DFT results

According to GGA-PBE, the (110) surface of HfNiSi (space group F-43m, No. 216) (6.1 Å thick layer) has a computed band-gap energy of 0.00 eV. At the r2SCAN0 level, the (100) surface of zirconium oxide (space group Pca21, No. 29) (7.9 Å thick layer) shows a conduction band minimum below the vacuum level of 2.85 eV. In experiments on ZrO2 (phase not stated), the electron affinity is 2.4 eV.